Calculated properties

TlIBr (space group I4/mmm, tetragonal)
functional: DFT-HSE06
calculated VBM–CBM gap: 2.33 eV